| Formula | Symmetry | Theory | Result |
|---|---|---|---|
| tetragonal SrNiAgGe | No. 129 | DFT-r2SCAN | nearest neighbours (Ni–Ge) 2.33 Å; nearest neighbours (Ag–Ag) 2.83 Å; nearest neighbours (Sr–Ge) 3.22 Å |
| cubic MgNi | No. 221 | DFT-r2SCAN | states at the Fermi level per eV per atom of its element (Ni 3d) 0.29 |
| rhombohedral Sc₅PTe₄ | No. 166 | DFT-r2SCAN | electrons per atom (filled shells, Sc 3d) 1.9; band centre from the Fermi level (filled shells, Sc 3d) -2.86 eV; electrons per atom (filled shells, P 3p) 4.1; band centre from the Fermi level (filled shells, P 3p) -3.53 eV; electrons per atom (filled shells, Te 5s) 1.7; band centre from the Fermi level (filled shells, Te 5s) -12.81 eV |
| La3Ag2Zn | P4/mmm | DFT-r2SCAN | electrons per atom (filled shells, La 5d) 2.4; band centre from the Fermi level (filled shells, La 5d) -1.64 eV; electrons per atom (filled shells, La 4f) 0.1; band centre from the Fermi level (filled shells, La 4f) -1.28 eV; electrons per atom (filled shells, Ag 4d) 9.7; band centre from the Fermi level (filled shells, Ag 4d) -5.06 eV |
| hexagonal BaCuZn | No. 194 | DFT-r2SCAN | mean Bader charge (Ba) 1.15 e; mean Bader charge (Cu) -0.71 e; mean Bader charge (Zn) -0.44 e |
| cubic NiPt₂S₄ | No. 227 | DFT-r2SCAN | cohesive energy with spin-orbit coupling 4.25 eV/atom |
| orthorhombic Y₂Pt₈Sb | No. 38 | DFT-r2SCAN | states at Fermi level with spin-orbit coupling 0.43 per eV per atom |
| Sr2MgAg7 | P-4m2 | DFT-r2SCAN | states at the Fermi level 0.45 per eV per atom |